SrCaGeO4 (Cmcm) | HSE | cell volume per atom: 12.3 Å³ per atom
Cs2TaF2Br4 (C2/m) | GGA-PBEsol | B0: 9 GPa
Pt2AgGa2(100) surface (P4/mbm), 7.4 Å film | GGA-PBEsol | work function Φ: 4.97 eV
HfTi2Ir2PdZnIn2 (Amm2) | BLYP (remark: doubtful: it includes the strain energy of another functional's geometry) | enthalpy of formation: -0.51 eV atom⁻¹
KBaVF6 (P3m1), neutral vacant F site (Va(F)) (site 2 of 2), 27-atom cell | r2SCAN+D3(BJ) | calculated widest DOS gap near the Fermi level EF: 4.053 eV | calculated E_LUMO − E_HOMO: 0.000 eV
Sc4Rh8TlInAl2 (I4/mmm) | HISS | calculated band gap: 0.00 eV
Ta2Cu3Ga (P2/m) | r²SCAN | mean density of states in a window of roughly ±0.4 eV centred on EF: 0.709 states/eV per atom
Cd3Hg2STe4 (P1), Zn substituting for Cd (next to 4 Te), 1 in 9 | HSE | calculated widest DOS gap near the Fermi level EF: 0.794 eV | calculated E_LUMO − E_HOMO: 0.794 eV
MgTiIrAl (F-43m) | PBEsol+DMFT | largest screened d-shell local moment in the paramagnetic phase: 0.044 μB | largest instantaneous d-shell magnetic moment: 1.636 μB
Ti2Al5 (P-1), neutral Al vacancy (site 1 of 3), 28-atom cell | BEEF-vdW | mean density of states in a window of roughly ±0.4 eV centred on EF: 0.676 states/eV per atom
LiAl5S4Se4 (P-42m) | LDA (remark: doubtful: it includes the strain energy of another functional's geometry) | enthalpy of formation: -1.03 eV atom⁻¹
Ca4RhAu3 (R-3m) | MACE-MPA-0 (machine-learned potential) | cell volume per atom: 23.1 Å³ per atom
Sc2TiB6 (P6/mmm) | r2SCAN+D3(BJ)-ATM | cell volume per atom: 9.4 Å³ per atom
NaCrSe2(11-20) surface (R3m), 9.3 Å film | r2SCAN+rVV10 | CBM depth below vacuum: 4.28 eV
Sc3BiSeS5 (P21/m) | GGA-PBEsol | calculated band gap: 1.30 eV
SiSn (I2_13) | LDA (remark: doubtful: it includes the strain energy of another functional's geometry) | enthalpy of formation: 0.29 eV atom⁻¹
CaZn (R-3m), (11-20) surface, 6.5 Å film | HSE | mean density of states in a window of roughly ±0.2 eV centred on EF: 0.679 states/eV per atom
SrZnC2N4 (P2_1/m), O substitutional on N (O(N)) (site 2 of 3), 1 in 16 | SevenNet-l3i5 (machine-learned potential) | substitutional energy: -1.90 eV
Bi2AsTe(10-10) surface (R-3m), 5.2 Å film | r2SCAN+SOC (remark: doubtful) | mean density of states in a window of roughly ±0.2 eV centred on EF: 0.282 states/eV per atom
Hf2Ti6C5 (Cm), Ta substitutional on Hf (Ta(Hf)) (4-fold site), 1 in 4 | r²SCAN | lattice constant a: 10.71 angstrom | b lattice parameter: 6.194 angstrom | length of lattice vector c: 6.159 angstrom | average distance from the impurity site to the 4 nearest atoms: 2.178 angstrom | relative change in volume per atom: -1.159 %
Hf3TiC2S2 (P3m1), N substitutional on C (N(C)) (next to 3 Hf and 3 Ti), 1 in 8 | OFR2 | mean density of states in a window of roughly ±0.4 eV centred on EF: 0.269 states/eV per atom
CaAg4Zn2(100) surface (I4/mmm), 10.4 Å film | r²SCAN | surface energy γ: 1.02 J/m^2
U2CoPtSn (Pmc21) | MS0 (remark: doubtful) | enthalpy of formation: -0.24 eV atom⁻¹
SnGe2 (Imma) | r2SCAN+rVV10 (remark: doubtful: it includes the strain energy of another functional's geometry) | enthalpy of formation: 0.06 eV atom⁻¹
Mg2CdY3Au2Ag (Amm2) | GGA-PBEsol | mean density of states in a window of roughly ±0.4 eV centred on EF: 0.720 states/eV per atom | maximum zone-centre vibrational frequency of the computational cell: 258.5 cm-1 | mixing enthalpy with respect to P-62m Mg3Y3Au2Ag and P-62m Cd3Y3Au2Ag: -9.553 meV atom⁻¹
MgCd3S4 (P-4m2) | MS0 | calculated widest DOS gap near the Fermi level EF: 2.093 eV | calculated E_LUMO − E_HOMO: 2.093 eV
Mg2TiRh4In (P4/mmm), Sn substitutional on In (Sn(In)), 1 in 4 | r²SCAN | substitutional energy: -0.36 eV
ZnGaAlO4 (Imma) | evGW0@r2SCAN | calculated band gap: 5.89 eV
wolframite-type indium orthoniobate | HSE | minimum atomic pair distance r_min: 1.873 angstrom
W3MoN4 (Pmn2_1), neutral interstitial B (B(i)), 32-atom cell, from the pure elements | r²SCAN (remark: doubtful) | defect formation enthalpy ΔHf: 2.13 eV
La3MnAlS7 (P6_3), Ga substitutional on Mn (Ga(Mn)), 1 in 4 | HSE (remark: not the ground state) | calculated E_LUMO − E_HOMO: 0.305 eV | cell spin magnetic moment: 14 μB | maximum spin magnetic moment on a single atom: 4.273 μB
Hg4ZnSe2Te3(100) surface (Imm2), 6.6 Å film | r²SCAN | ionization potential: 5.17 eV